Compound & System & Functional & Remark & Result \\
\hline
near-interface Si dangling bond backed by three Si, Si2N2O on Si(001) & 1.0 Å into the Si from interface 2, total charge 0, reaction: Si-H + H′2 → Si-H′ + HH′ & HISS & one path at one site in one model; the same calculation in HSE06 missed its lab check & forward barrier 2.05 eV; reverse barrier 2.05 eV; reaction energy (final less initial state) 0.00 eV \\
reaction SiF* + H* → HF* + Si* on Si-terminated C49-TiSi2(021) (axes a < c < b) & - & RPBE//rev-vdW-DF2 & not checked against measurements & reaction energy (each species adsorbed separately) 1.57 eV \\
TiNBr3* + H* → TiNBr2* + HBr* step on the (100) surface of TiN with mixed N/Ti termination & - & harmonic transition-state theory on r²SCAN+rVV10//rev-vdW-DF2 & the same calculation in rev-vdW-DF2 missed its lab check on barriers; freeing the products takes more than this barrier; only an estimate, as no saddle converged; a reactant or product has no intact minimum & log10 of the forward rate constant in s⁻¹ (200 °C, per site at unit coverages) -4.4; log10 of the forward rate constant in s⁻¹ (300 °C, per site at unit coverages) -1.4; log10 of the forward rate constant in s⁻¹ (400 °C, per site at unit coverages) 0.8 \\
single tantalum atom on free-standing monolayer 1H-MoS2 with O in place of both S atoms of one column & - & RPBE on r²SCAN+rVV10 geometries & the same calculation in r2SCAN+rVV10 missed its lab check & energy relative to the free atom (at the transition state for passing through) -1.50 eV; energy relative to an adatom on the pristine sheet (at the transition state for passing through) 0.81 eV \\
wurtzite Ga0.75Sc0.25N containing 8.33 at.% aluminum relative to total cations & zero stress, one Ga32Sc12Al4N48 special quasirandom structure (SQS) & DFT-HSE06 & not checked against measurements & electromechanical coupling kt² 7.6 % \\
a-Si3N4 with an areal density of 4.3 per nm² for NH2 and 4.3 per nm² for NH & HfCl4 adsorbed on a full inhibitor layer of acetylacetone (enol) (bound by Hacac + NH2* → C5H7O2* + NH3; 3.4 per nm²), surface cell area 1.16 nm² & HSE06-D3(BJ)//r²SCAN+rVV10 & not checked against measurements; one patch of a glass that a learned potential made; the slab has a lower form & molecular adsorption energy (negative if bound) -1.48 eV \\
clean NiSi(010) (Pnma setting, b the shortest axis) & surface Ni atom (bonded to 4 Si, and to Cl of the adsorbate; 0.2 Å above the adsorbate-free surface's top heavy atom; one of 2 alike) beside intact adsorbed SiH2Cl2, surface coverage 0.89 nm⁻² & PBEsol ΔSCF on r²SCAN+rVV10 geometries & its lab check passed, but had no case like this; the thin slab distorts; the surface is metastable, as it has a lower form; at best metastable, as a reacted form is lower & core-level Ni 2p3/2 binding-energy shift (relative to the substrate's own line) -0.83 eV \\
aqueous conversion of [Zr(C2H5O7P2)(OH)(H2O)4] (dodecahedral, singlet, ligand bound by 3 phosphoryl O, protonated at alcohol O and phosphoryl O) to [Zr(C2H6O7P2)(OH)2(H2O)2] (octahedral, singlet, ligand bound by 2 phosphoryl O, protonated at alcohol O and phosphoryl O ×2) & balanced by liquid water; ligand, in any protonation state: 1-hydroxyethane-1,1-diphosphonate & ωB97M-V/SMD//B3LYP-D4 with 12 explicit outer waters and a learned potential's vibrations & not checked against measurements; unsure by about 10 kJ/mol & standard Gibbs energy change at 25 °C 6.0 kJ/mol \\